{"compound": "(10-11)-oriented Ta5Nb2Co6 surface", "space_group": "R-3m", "system": "film thickness 4.2 Å", "method": "DFT-HSE06", "remark": "doubtful: it includes the strain energy of another functional's geometry", "surface formation energy [J/m^2]": 2.30}
{"compound": "(110)-oriented WSb2S surface", "space_group": "C2/m", "system": "film thickness 9.4 Å", "method": "DFT-HSE06", "remark": "doubtful: it includes the strain energy of another functional's geometry", "surface formation energy [J/m^2]": 0.92}
{"compound": "(110)-oriented monoclinic fergusonite lutetium niobate surface", "system": "film thickness 4.7 Å", "method": "r2SCAN+D3(BJ)", "remark": "doubtful: it includes the strain energy of another functional's geometry", "surface formation energy [J/m^2]": 1.36}
{"compound": "ScSnTe", "space_group": "P4/nmm", "system": "(101) surface, 11.1 Å film", "method": "PET-MAD-S 1.6 (machine-learned potential)", "surface formation energy [J/m^2]": 0.72}
{"compound": "(100)-oriented Pd7AlGe2 surface", "space_group": "I4/mmm", "system": "film thickness 4.0 Å", "method": "PET-MAD-S 1.6 (machine-learned potential)", "surface formation energy [J/m^2]": 1.45}
{"compound": "(001)-oriented oP10-chromium tetraboride surface", "system": "film thickness 5.7 Å", "method": "DFT-PBEsol", "surface formation energy [J/m^2]": 3.49}
{"compound": "Ag8Al", "space_group": "I4/mmm", "system": "(100) surface, 17.1 Å film", "method": "DFT-HSE06", "remark": "doubtful: it includes the strain energy of another functional's geometry", "surface formation energy [J/m^2]": 0.92}
{"compound": "vanadium monoxide (VO)", "space_group": "R-3m", "system": "(11-20) face, film thickness 9.2 Å", "method": "DFT-PBEsol", "remark": "doubtful", "surface formation energy [J/m^2]": 1.59}
{"compound": "ZrNb4Mn5", "space_group": "P4/mmm", "system": "(110) surface, 8.6 Å film", "method": "DFT (LDA)", "remark": "doubtful: it includes the strain energy of another functional's geometry", "surface formation energy [J/m^2]": 3.02}
{"compound": "(100)-oriented CsGaH4 surface", "space_group": "Pnma", "system": "film thickness 14.8 Å", "method": "vdW-DF-cx", "remark": "doubtful: it includes the strain energy of another functional's geometry", "surface formation energy [J/m^2]": 0.23}
{"compound": "(010)-oriented YIrGe surface", "space_group": "Pnma", "system": "film thickness 6.4 Å", "method": "rev-vdW-DF2", "remark": "doubtful: it includes the strain energy of another functional's geometry", "surface formation energy [J/m^2]": 1.71}
{"compound": "(0001)-oriented IrPd3As8 surface", "space_group": "R-3", "system": "film thickness 6.9 Å", "method": "DFT-PBEsol", "remark": "doubtful: the cells may differ in a second way, such as a distortion that only some of them made, so their differences needn't come from the stated change", "surface formation energy [J/m^2]": 1.40}
{"compound": "(100)-oriented PdAg5 surface", "space_group": "Cmmm", "system": "film thickness 8.1 Å", "method": "HSE12", "remark": "doubtful: it includes the strain energy of another functional's geometry", "surface formation energy [J/m^2]": 0.92}
{"compound": "(100)-oriented V5Al surface", "space_group": "Cmmm", "system": "film thickness 4.3 Å", "method": "MACE-MPA-0 (machine-learned potential)", "surface formation energy [J/m^2]": 2.30}
{"compound": "(010)-oriented In5N2As2Sb surface", "space_group": "Cm", "system": "film thickness 8.0 Å", "method": "r2SCAN+rVV10", "surface formation energy [J/m^2]": 0.62}
{"compound": "Ag2SnS2Te", "space_group": "Cmc21", "system": "(100) surface, 18.4 Å film", "method": "DFT (LDA)", "remark": "doubtful: it includes the strain energy of another functional's geometry", "surface formation energy [J/m^2]": 0.25}
{"compound": "(001)-oriented Au8Sn surface", "space_group": "I4/mmm", "system": "film thickness 4.1 Å", "method": "DFT (LDA)", "remark": "doubtful: it includes the strain energy of another functional's geometry", "surface formation energy [J/m^2]": 1.65}
{"compound": "(001)-oriented KGa surface", "space_group": "Pnma", "system": "film thickness 12.7 Å", "method": "MACE-MPA-0 (machine-learned potential)", "surface formation energy [J/m^2]": 0.24}
{"compound": "(100)-oriented K2CdSnS4 surface", "space_group": "C2", "system": "film thickness 10.6 Å", "method": "DFT (LDA)", "remark": "doubtful: it includes the strain energy of another functional's geometry", "surface formation energy [J/m^2]": 0.35}
{"compound": "(001)-oriented Pd4Ag5 surface", "space_group": "I4/mmm", "system": "film thickness 4.0 Å", "method": "DFT (LDA)", "remark": "doubtful: it includes the strain energy of another functional's geometry", "surface formation energy [J/m^2]": 1.77}
{"compound": "(001)-oriented TiGa surface", "space_group": "I4_1/amd", "system": "film thickness 4.8 Å", "method": "DFT (LDA)", "remark": "doubtful: it includes the strain energy of another functional's geometry", "surface formation energy [J/m^2]": 1.62}
{"compound": "(100)-oriented SrLa7 surface", "space_group": "Immm", "system": "film thickness 7.4 Å", "method": "DFT-PBEsol", "surface formation energy [J/m^2]": 0.82}
{"compound": "(11-20)-oriented Mg4Pt2PdAg surface", "space_group": "R-3m", "system": "film thickness 9.0 Å", "method": "DFT-r2SCAN", "surface formation energy [J/m^2]": 1.17}
{"compound": "BaRh2Sb", "space_group": "R-3m", "system": "(10-10) surface, 5.2 Å film", "method": "MACE-MPA-0 (machine-learned potential)", "surface formation energy [J/m^2]": 0.75}
{"compound": "(10-10)-oriented MgZn2-type SmOs2 surface", "system": "film thickness 4.6 Å", "method": "DFT-PBEsol", "surface formation energy [J/m^2]": 1.96}
{"compound": "(110)-oriented MoRuAl surface", "space_group": "I4mm", "system": "film thickness 6.2 Å", "method": "DFT-r2SCAN", "surface formation energy [J/m^2]": 2.56}
{"compound": "ScHf2N3", "space_group": "P-3m1", "system": "(10-10) surface, 11.0 Å film", "method": "DFT-r2SCAN", "surface formation energy [J/m^2]": 3.08}
{"compound": "MgAgBi", "space_group": "F-43m", "system": "(110) surface, 16.4 Å film", "method": "DFT-HSE06", "remark": "doubtful: it includes the strain energy of another functional's geometry", "surface formation energy [J/m^2]": 0.52}
{"compound": "TiRh6Al5", "space_group": "Cmmm", "system": "(010) surface, 12.6 Å film", "method": "mBEEF", "remark": "doubtful: it includes the strain energy of another functional's geometry", "surface formation energy [J/m^2]": 1.87}
{"compound": "(11-20)-oriented InGaTe surface", "space_group": "P3m1", "system": "film thickness 6.2 Å", "method": "DFT-r2SCAN", "surface formation energy [J/m^2]": 0.25}
{"compound": "(11-20)-oriented MoRu4Co surface", "space_group": "P-6m2", "system": "film thickness 8.1 Å", "method": "DFT-PBEsol", "surface formation energy [J/m^2]": 3.31}
{"compound": "(110)-oriented VNbO4 surface", "space_group": "C2/m", "system": "film thickness 11.0 Å", "method": "N12", "remark": "doubtful: it includes the strain energy of another functional's geometry", "surface formation energy [J/m^2]": 0.74}